Task: estimate the DFT-HSE06 result for a thin (110)-oriented layer of ordered CaSnAs₀.₅P₀.₅ (film thickness ~12 Å).
Answer: calculated band gap 0.00 eV

Task: estimate the optB88-vdW result for Na₂LaYTeS₃ [Pm].
Answer: calculated band gap 1.43 eV

Task: estimate the DFT-HSE06 result for the (11-20) face of BaSrBiAt [R3m] (10.0 Å slab).
Answer: calculated band gap 1.18 eV

Task: estimate the PBEsol+SOC result for ordered ZrIn₀.₅Al₀.₅ [Pmmm].
Answer: calculated band gap 0.00 eV

Q: What does DFT-HSE06 give for the (010) face of CuCdAlTe₃ [Cm] (4.3 Å slab)?
A: The calculated band gap is 2.62 eV.

Q: What does BEEF-vdW give for ordered YCdAl₀.₇₅Ga₀.₂₅ [Imm2]?
A: The calculated band gap is 0.00 eV.

Q: What does DFT-HSE06 give for ordered Ga₀.₅Al₀.₅As₀.₇₅Sb₀.₂₅ [Cm]?
A: The calculated band gap is 0.69 eV.

Q: What does DFT-HSE06 give for BaAg2SnS2Se2 [C2]?
A: The calculated band gap is 1.19 eV.

Task: estimate the SCAN result for Nb8Mn3Fe5 [Pm-3m].
Answer: calculated band gap 0.00 eV

Task: estimate the DFT-HSE06 result for the (110) face of NaCl-type gallium monotelluride (8.2 Å slab).
Answer: calculated band gap 0.00 eV
Experimentally, bulk GaTe (layered, C2/m) has a band gap of 1.66 eV (300 K).

Task: estimate the DFT-HSE06 result for the (100) face of LiFeO₃ [Pnna] (9.5 Å slab) (remark: not the ground state).
Answer: calculated band gap 0.81 eV

Q: What does DFT-HSE06 give for V₄CrCo [P4/mmm]?
A: The calculated band gap is 0.00 eV.

Task: estimate the r2SCAN+rVV10 result for the (001) face of Fe₄Pt₃Pd₂ [C2/m] (23.0 Å slab).
Answer: calculated band gap 0.00 eV

Task: estimate the DSH result for ordered Ba₀.₅Sr₀.₅O [P4/mmm].
Answer: calculated band gap 5.02 eV

Q: What does TM give for Ti₃VC₂Sb₂ [P3m1]?
A: The calculated band gap is 0.00 eV.

Task: estimate the HSE03 result for the (11-20) face of ZrPdAg [P6₃/mmc] (4.7 Å slab).
Answer: calculated band gap 0.00 eV

Task: estimate the DFT-r2SCAN result for the (010) face of ScTi₂N₃ [Immm] (8.6 Å slab).
Answer: calculated band gap 0.00 eV

Q: What does DFT (LDA) give for Li₂SnS₂Se [Cmc2₁]?
A: The calculated band gap is 1.98 eV.

Q: What does DFT (LDA) give for the (110) face of zinc(II) bromide [I-42d] (10.2 Å slab)?
A: The calculated band gap is 2.91 eV.

Task: estimate the r2SCAN+SOC result for the (001) face of Pd₈AuIn₂ [Immm] (18.0 Å slab).
Answer: calculated band gap 0.00 eV

Task: estimate the DFT-HSE06 result for the (10-10) face of PdNiGe [P-62m] (10.8 Å slab).
Answer: calculated band gap 0.00 eV

Task: estimate the DFT-HSE06 result for Zr2Ni3Ir [R-3m].
Answer: calculated band gap 0.00 eV

Task: estimate the DFT-HSE06 result for LaRh2NiGa4 [R-3m].
Answer: calculated band gap 0.00 eV

Q: What does HSEsol give for a sheet of Na2ZrCl6 [R-3] (1 layer)?
A: The calculated band gap is 5.17 eV.